Q: What does PBEsol give for HfTi2Si3O12 in P1 (remark: doubtful)?
A: The reciprocal of the direction-averaged inverse hole effective mass is 3.073 m0.

Task: estimate the PBE+D3(BJ) result for tantalum rhenium sulfide (TaReS<sub>4</sub>) in Pm, #6.
Answer: V/N 17.6 Å³ per atom